Calculated properties

r2SCAN, static, by perturbation theory run on AgZnAsO4 (I-4, no. 82) finished: powder average of the second-order non-linear coefficient d at zero frequency = 1.69 pm/V, maximum static SHG coefficient for parallel polarizations = 2.30 pm/V
r2SCAN, static, by perturbation theory run on beryllium carbonate (Cc, no. 9) finished: powder average of the second-order non-linear coefficient d at zero frequency = 1.58 pm/V, maximum static SHG coefficient for parallel polarizations = 2.39 pm/V
r2SCAN, static, by perturbation theory run on potassium cyanate (Ima2, no. 46) finished: powder average of the second-order non-linear coefficient d at zero frequency = 0.69 pm/V, maximum static SHG coefficient for parallel polarizations = 1.12 pm/V
r2SCAN, static, by perturbation theory run on La3YO4F4 (P-43m) finished: powder average of the second-order non-linear coefficient d at zero frequency = 5.72 pm/V, maximum static SHG coefficient for parallel polarizations = 7.81 pm/V
r2SCAN, static, by perturbation theory run on SrMgZnP2 (P3m1, no. 156) finished: powder average of the second-order non-linear coefficient d at zero frequency = 26.20 pm/V, maximum static SHG coefficient for parallel polarizations = 39.48 pm/V
r2SCAN, static, by perturbation theory run on tetragonal PbTiO3 (P4mm) finished: powder average of the second-order non-linear coefficient d at zero frequency = 19.97 pm/V, maximum static SHG coefficient for parallel polarizations = 23.53 pm/V
r2SCAN, static, by perturbation theory run on Li2BeGeO4 (Pc, no. 7) finished: powder average of the second-order non-linear coefficient d at zero frequency = 0.59 pm/V, maximum static SHG coefficient for parallel polarizations = 0.89 pm/V
r2SCAN, static, by perturbation theory run on Mg2AlSbTe2 (Imm2) finished: powder average of the second-order non-linear coefficient d at zero frequency = 21.43 pm/V, maximum static SHG coefficient for parallel polarizations = 31.34 pm/V
r2SCAN, static, by perturbation theory run on PZT 50/50 (Cm, no. 8) finished: powder average of the second-order non-linear coefficient d at zero frequency = 7.74 pm/V, maximum static SHG coefficient for parallel polarizations = 13.21 pm/V
r2SCAN, static, by perturbation theory run on CsBiO2 (Pma2, no. 28) finished: powder average of the second-order non-linear coefficient d at zero frequency = 0.92 pm/V, maximum static SHG coefficient for parallel polarizations = 1.11 pm/V
r2SCAN, static, by perturbation theory run on lithium orthoniobate (I-43m, no. 217) finished: powder average of the second-order non-linear coefficient d at zero frequency = 0.55 pm/V, maximum static SHG coefficient for parallel polarizations = 0.75 pm/V
r2SCAN, static, by perturbation theory run on K4SrSi3O9 (Ama2) finished: powder average of the second-order non-linear coefficient d at zero frequency = 0.14 pm/V, maximum static SHG coefficient for parallel polarizations = 0.24 pm/V
r2SCAN, static, by perturbation theory run on wurtz-stannite Li2CdSiS4 finished: powder average of the second-order non-linear coefficient d at zero frequency = 3.77 pm/V, maximum static SHG coefficient for parallel polarizations = 7.16 pm/V
r2SCAN, static, by perturbation theory run on boron nitride (P-6m2, no. 187) finished: powder average of the second-order non-linear coefficient d at zero frequency = 9.00 pm/V, maximum static SHG coefficient for parallel polarizations = 13.04 pm/V
r2SCAN, static, by perturbation theory run on NaYOsH6 (F-43m, no. 216) finished: powder average of the second-order non-linear coefficient d at zero frequency = 18.45 pm/V, maximum static SHG coefficient for parallel polarizations = 25.21 pm/V
r2SCAN, static, by perturbation theory run on NbSCl (R3m) finished: powder average of the second-order non-linear coefficient d at zero frequency = 124.35 pm/V, maximum static SHG coefficient for parallel polarizations = 190.82 pm/V
r2SCAN, static, by perturbation theory run on KNbO3 (Amm2) finished: powder average of the second-order non-linear coefficient d at zero frequency = 14.68 pm/V, maximum static SHG coefficient for parallel polarizations = 20.21 pm/V
r2SCAN, static, by perturbation theory run on defect chalcopyrite zinc gallium telluride finished: powder average of the second-order non-linear coefficient d at zero frequency = 84.36 pm/V, maximum static SHG coefficient for parallel polarizations = 115.25 pm/V
r2SCAN, static, by perturbation theory run on TeSeO4 (Cmc21, no. 36) finished: powder average of the second-order non-linear coefficient d at zero frequency = 3.12 pm/V, maximum static SHG coefficient for parallel polarizations = 6.87 pm/V
r2SCAN, static, by perturbation theory run on metaboric acid (P21, no. 4) finished: powder average of the second-order non-linear coefficient d at zero frequency = 1.06 pm/V, maximum static SHG coefficient for parallel polarizations = 1.74 pm/V